| Formula | System | Theory | Remark | Result |
|---|---|---|---|---|
| diamond-cubic Ge | bismuth–vacancy pair (VGe–BiGe), at the measured lattice, charge 0, spin 1/2, about Cs symmetry, nucleus: Ge with 4 Ge at 2.45 to 2.48 Å, 2.48 Å from the atom with the most spin, mean of 2 alike | DD-PBE0 on HSE06 geometries | probably depends on the cell's size; sensitive to the k-mesh; rough, as it's sensitive to the k-mesh; the isotropic part lacks core polarization | isotropic ⁷³Ge hyperfine coupling a -5.95 MHz; axial ⁷³Ge hyperfine coupling b (A∥ = a + 2b) -2.35 MHz |
| charge-compensated Gd-doped tetragonal HfO2 (P42/nmc) with Gd on 12.5% of cation sites and vacancies on 3.12% of O sites | εxx = εyy = 0% referred to the polar phase's (111) plane, this phase's own lowest-energy orientation, one SQS realization, Hf28Gd4O62 | GGA-PBEsol | the same calculation in r2SCAN+rVV10 missed its lab check; the tetragonal cell is distorted, and is tetragonal only on average | energy relative to the polar Pca21 film -9.5 meV per formula unit |